Calculated properties

With r²SCAN, we obtain for monoclinic CuMnO₂ (No. 12) an elastic shear modulus of 45 GPa and a Young's modulus (Y) of 121 GPa.
Calculations on orthorhombic Na₃Ag₂In₉ (No. 71) with r²SCAN yield a volume per atom of 24.8 Å^3/atom.
Calculations on stannite Cu₂HgSnTe₄ with HSE06 with spin-orbit coupling yield a Weyl node separation (nodes closest to E_F, HSE06) of 0.00 Å⁻¹ and a log₁₀ of the HSE06 free-electron density n (cm⁻³) at 300 K of 17.4.
With r²SCAN+rVV10, we obtain for hexagonal InGaSe₃ (No. 169) a density of 5.27 g/cc, an energy relative to competing phases of -10 meV per atom and a cohesion energy of 3.45 eV/atom.